{"compound": "Ti6PdSb2", "space_group": "#157", "system": "neutral titanium monovacancy (V(Ti)) (13-fold site), relative to the pure elements, supercell of 27 atoms", "method": "GGA-PBEsol", "E_form [eV]": 2.3}